First-principles data

1. orthorhombic TlBr, atomically thin sheet, 1 monolayer: DFT-HSE06 (remark: doubtful: it includes the strain energy of another functional's geometry) formation energy per atom -0.94 eV/atom